First-principles data

Migration of the Mo interstitial in zinc-blende GaAs (path: the lowest for long-range travel, charge +2) was studied in DFT (r2SCAN) (remark: a change of spin could lower the barrier; this method missed its lab check), where its minimum eigenvalue of ΔP$_{ij}$ = P$_{ij}$(saddle) − ⟨P$_{ij}$(ground state)⟩, averaged over orientations, P being the elastic dipole tensor (positive for expansion) equals 4.4 eV, its intermediate principal value of the saddle-point elastic dipole tensor relative to the orientation-averaged ground state (positive = expansive) equals 7.9 eV and its largest eigenvalue of ΔP$_{ij}$ = P$_{ij}$(saddle) − ⟨P$_{ij}$(ground state)⟩ averaged over orientations (positive for lattice expansion) equals 8.3 eV.
Migration of the Ag interstitial in monoclinic ZrO$_2$ [P2$_1$/c] (path: the lowest for long-range travel, charge +2) was studied in hybrid DFT (HSE06) (remark: a rival form or path lies close; the supercell may bias an open shell's anisotropy; not checked against measurements), where its minimum eigenvalue of ΔP$_{ij}$ = P$_{ij}$(saddle) − ⟨P$_{ij}$(ground state)⟩, averaged over orientations, P being the elastic dipole tensor (positive for expansion) equals 9.9 eV, its intermediate principal value of the saddle-point elastic dipole tensor relative to the orientation-averaged ground state (positive = expansive) equals 11.6 eV and its largest eigenvalue of ΔP$_{ij}$ = P$_{ij}$(saddle) − ⟨P$_{ij}$(ground state)⟩ averaged over orientations (positive for lattice expansion) equals 21.7 eV.
Migration of the Hf interstitial in wurtzite BeO [P6$_3$mc] (path: the lowest for long-range travel within one plane, charge +2) was studied in DFT (r2SCAN) (remark: a rival form or path lies close; not checked against measurements), where its minimum eigenvalue of ΔP$_{ij}$ = P$_{ij}$(saddle) − ⟨P$_{ij}$(ground state)⟩, averaged over orientations, P being the elastic dipole tensor (positive for expansion) equals -2.1 eV, its intermediate principal value of the saddle-point elastic dipole tensor relative to the orientation-averaged ground state (positive = expansive) equals -1.7 eV and its largest eigenvalue of ΔP$_{ij}$ = P$_{ij}$(saddle) − ⟨P$_{ij}$(ground state)⟩ averaged over orientations (positive for lattice expansion) equals 21.7 eV.
Within hybrid DFT (HSE06), diffusion of the $\mathrm{Cd_{Zn}}$-$\mathrm{V_{Zn}}$ complex in zinc-blende ZnS (path: the lowest for long-range travel, charge -2) (remark: a rival form or path lies close; not checked against measurements) is found to have a minimum eigenvalue of ΔP$_{ij}$ = P$_{ij}$(saddle) − ⟨P$_{ij}$(ground state)⟩, averaged over orientations, P being the elastic dipole tensor (positive for expansion) of -5.0 eV, an intermediate principal value of the saddle-point elastic dipole tensor relative to the orientation-averaged ground state (positive = expansive) of -1.2 eV and a largest eigenvalue of ΔP$_{ij}$ = P$_{ij}$(saddle) − ⟨P$_{ij}$(ground state)⟩ averaged over orientations (positive for lattice expansion) of 2.3 eV.
Within RPBE, diffusion of the $\mathrm{Cu_{Zr}}$-$\mathrm{V_{Zr}}$ complex in rock-salt ZrN (path: the lowest for long-range travel) (remark: not checked against measurements) is found to have a minimum eigenvalue of ΔP$_{ij}$ = P$_{ij}$(saddle) − ⟨P$_{ij}$(ground state)⟩, averaged over orientations, P being the elastic dipole tensor (positive for expansion) of -4.0 eV, an intermediate principal value of the saddle-point elastic dipole tensor relative to the orientation-averaged ground state (positive = expansive) of 2.6 eV and a largest eigenvalue of ΔP$_{ij}$ = P$_{ij}$(saddle) − ⟨P$_{ij}$(ground state)⟩ averaged over orientations (positive for lattice expansion) of 13.2 eV.
Migration of the Au interstitial in wurtzite ZnO [P6$_3$mc] (path: the lowest for long-range travel, charge +1) was studied in DFT (PBEsol) (remark: a rival form or path lies close; not checked against measurements), where its minimum eigenvalue of ΔP$_{ij}$ = P$_{ij}$(saddle) − ⟨P$_{ij}$(ground state)⟩, averaged over orientations, P being the elastic dipole tensor (positive for expansion) equals -1.9 eV, its intermediate principal value of the saddle-point elastic dipole tensor relative to the orientation-averaged ground state (positive = expansive) equals 0.0 eV and its largest eigenvalue of ΔP$_{ij}$ = P$_{ij}$(saddle) − ⟨P$_{ij}$(ground state)⟩ averaged over orientations (positive for lattice expansion) equals 1.8 eV.
Within DFT (r2SCAN), migration of the Hf interstitial in α-Al$_2$O$_3$ (path: the lowest for long-range travel along one line, charge +2) (remark: not checked against measurements) is found to have a minimum eigenvalue of ΔP$_{ij}$ = P$_{ij}$(saddle) − ⟨P$_{ij}$(ground state)⟩, averaged over orientations, P being the elastic dipole tensor (positive for expansion) of -11.4 eV, an intermediate principal value of the saddle-point elastic dipole tensor relative to the orientation-averaged ground state (positive = expansive) of 1.7 eV and a largest eigenvalue of ΔP$_{ij}$ = P$_{ij}$(saddle) − ⟨P$_{ij}$(ground state)⟩ averaged over orientations (positive for lattice expansion) of 12.1 eV.
Within DFT (r2SCAN), Pt migration by the interstitial mechanism in ZrSiO4 [I41/amd] (path: the lowest for long-range travel along one line, charge 0) (remark: a rival form or path lies close; not checked against measurements) is found to have a minimum eigenvalue of ΔP$_{ij}$ = P$_{ij}$(saddle) − ⟨P$_{ij}$(ground state)⟩, averaged over orientations, P being the elastic dipole tensor (positive for expansion) of 0.1 eV, an intermediate principal value of the saddle-point elastic dipole tensor relative to the orientation-averaged ground state (positive = expansive) of 1.6 eV and a largest eigenvalue of ΔP$_{ij}$ = P$_{ij}$(saddle) − ⟨P$_{ij}$(ground state)⟩ averaged over orientations (positive for lattice expansion) of 6.5 eV.
Within RPBE, diffusion of the $\mathrm{Mn_{Ag}}$-$\mathrm{V_{Ag}}$ complex in 3C-Ag (path: the lowest for long-range travel) (remark: a rival form or path lies close; the same calculation in PBEsol missed its lab check) is found to have a minimum eigenvalue of ΔP$_{ij}$ = P$_{ij}$(saddle) − ⟨P$_{ij}$(ground state)⟩, averaged over orientations, P being the elastic dipole tensor (positive for expansion) of 0.0 eV, an intermediate principal value of the saddle-point elastic dipole tensor relative to the orientation-averaged ground state (positive = expansive) of 0.8 eV and a largest eigenvalue of ΔP$_{ij}$ = P$_{ij}$(saddle) − ⟨P$_{ij}$(ground state)⟩ averaged over orientations (positive for lattice expansion) of 4.6 eV.
Within DFT (PBEsol), diffusion of the $\mathrm{Ti_{B}}$-$\mathrm{V_{B}}$ complex in cubic BN (path: the lowest for long-range travel, charge -2) (remark: not checked against measurements) is found to have a minimum eigenvalue of ΔP$_{ij}$ = P$_{ij}$(saddle) − ⟨P$_{ij}$(ground state)⟩, averaged over orientations, P being the elastic dipole tensor (positive for expansion) of -19.0 eV, an intermediate principal value of the saddle-point elastic dipole tensor relative to the orientation-averaged ground state (positive = expansive) of 3.4 eV and a largest eigenvalue of ΔP$_{ij}$ = P$_{ij}$(saddle) − ⟨P$_{ij}$(ground state)⟩ averaged over orientations (positive for lattice expansion) of 22.8 eV.
Diffusion of the $\mathrm{Sb_{Si}}$-$\mathrm{V_{Si}}$ complex in 3C-SiC [F$\bar{4}$3m] (path: the lowest for long-range travel, charge 0) was studied in DFT (PBEsol) (remark: not checked against measurements), where its minimum eigenvalue of ΔP$_{ij}$ = P$_{ij}$(saddle) − ⟨P$_{ij}$(ground state)⟩, averaged over orientations, P being the elastic dipole tensor (positive for expansion) equals -0.5 eV, its intermediate principal value of the saddle-point elastic dipole tensor relative to the orientation-averaged ground state (positive = expansive) equals 16.8 eV and its largest eigenvalue of ΔP$_{ij}$ = P$_{ij}$(saddle) − ⟨P$_{ij}$(ground state)⟩ averaged over orientations (positive for lattice expansion) equals 27.1 eV.
Diffusion of the $\mathrm{Au_{W}}$-$\mathrm{V_{W}}$ complex in W [Im$\bar{3}$m] (path: the lowest for long-range travel) was studied in DFT (PBEsol) (remark: this method missed its lab check), where its minimum eigenvalue of ΔP$_{ij}$ = P$_{ij}$(saddle) − ⟨P$_{ij}$(ground state)⟩, averaged over orientations, P being the elastic dipole tensor (positive for expansion) equals -3.4 eV, its intermediate principal value of the saddle-point elastic dipole tensor relative to the orientation-averaged ground state (positive = expansive) equals 2.8 eV and its largest eigenvalue of ΔP$_{ij}$ = P$_{ij}$(saddle) − ⟨P$_{ij}$(ground state)⟩ averaged over orientations (positive for lattice expansion) equals 6.4 eV.